First-principles data

compound & symmetry & system & functional & result \\
\hline
VHg2Ga & P4/mmm & - & HSE06 & calculated band gap 0.00 eV \\
tetragonal Pd5AuAs & P4/mmm, #123 & neutral vacancy on the arsenic sublattice, 28-atom cell & r2SCAN & DOS within ~0.4 eV of E_F 0.690 states/eV per atom \\
(010)-oriented monoclinic Sc6Te3SeS2 surface & C2/m, #12 & 11.6 Å film & HSE12s & calculated band gap 0.00 eV \\
Sb4S2SeTe3 & Cm & - & mTASK & direction-averaged hole mass m_h (harmonic mean) 0.324 m₀ \\